DFT results

* clean W(110) vs. a-Si₃N₄, σ(NH₂) = 4.3 nm⁻², σ(NH) = 4.3 nm⁻², initial uptake of TaCl5 with no inhibitor, gas-phase precursor at a pressure of 10 Pa: transition-state theory on rev-vdW-DF2//r²SCAN+rVV10 (no better than guessing on published processes) (remark: this method missed its lab check on sticking probabilities; first steps on ideal surfaces, not a film's selectivity; one patch of a glass that a learned potential made; the slab has a lower form; this approach missed its lab check on selectivity; uptake on W(110) may be too high) log10 of the uptake rate on W(110) over that on Si3N4 (250 °C) 0.0, log10 of the uptake rate on W(110) over that on Si3N4 (400 °C) 0.0, log10 of the uptake rate on W(110) over that on Si3N4 (550 °C) 0.4